First-principles data

CaMn2P2(11-20) in P-3m1, film thickness 3.7 Å | PET-OMat-S (machine-learned potential) | surface energy: 1.09 J/m2
InGaPAs in R3m, (11-20) surface, 4.1 Å film | DFT (PBE) | electron affinity: 3.62 eV